1. wurtzite GaN (space group P63mc), Os on Ga's site, charge +2, spin 1/2, about Cs symmetry, nucleus: Os with 4 N at 1.88 to 1.96 Å, part of the defect and with the most spin: PBEsol on HSE06 geometries net spin on the atom (in its Voronoi cell) 0.550 electrons